{"compound": "Bi2 Se1", "space_group": "P-3m1", "method": "LDA", "remark": "doubtful", "density of states within about 0.4 eV of the Fermi energy [states/eV per atom]": 0.453}
{"compound": "CGeSi14", "space_group": "P-4m2", "system": "neutral O interstitial, 32-atom cell, from the pure elements", "method": "MACE-MPA-0 (machine-learned potential)", "remark": "doubtful", "formation energy [eV]": -2.93}